First-principles data

| formula | system | functional | net spin magnetization summed over all Al sites [electrons] | net spin magnetization summed over all C sites [electrons] | net spin magnetization summed over all La sites [electrons] | net spin magnetization summed over all O sites [electrons] |
|---|---|---|---|---|---|---|
| corundum (alumina) | C_{O}–La_{Al} complex, -1 charge state, S = 1/2, symmetry close to C1 | DFT-HSE06 | 0.03 | 0.74 | 0.09 | 0.14 |